DFT results

When an iron–nitrogen defect pair (Fe_Ga–N_O) in monoclinic gallium(III) oxide (charge +1, spin 5/2, on the Ga site with 6 O at a mean 2.00 Å and the O site with 3 Ga at a mean 1.87 Å, about Cs symmetry, nucleus: O with 3 Ga at 1.87 to 2.09 Å and 1 Fe at 2.01 Å, 2.01 Å from the atom with the most spin) is calculated with DD-PBE0 on HSE06 geometries, the ¹⁷O isotropic hyperfine coupling constant is -10.7 MHz, the uniaxial hyperfine constant b of the oxygen-17 nucleus (A∥ = a + 2b) is -3.19 MHz, the e²qQ/h for ¹⁷O is -2.59 MHz and the Voronoi atomic spin population ρ is 0.103 electrons. When substitutional osmium on the hafnium site (Os_Hf) in baddeleyite-type hafnia (charge 0, spin 1, about C1 symmetry, nucleus: O with 1 Os at 1.94 Å and 2 Hf at 2.06 to 2.17 Å, 1.94 Å from the atom with the most spin) is calculated with r2SCAN on HSE06 geometries (remark: in a test radical the isotropic part was over 25% off the all-electron value), the ¹⁷O isotropic hyperfine coupling constant is -8.69 MHz and the uniaxial hyperfine constant b of the oxygen-17 nucleus (A∥ = a + 2b) is -5.09 MHz.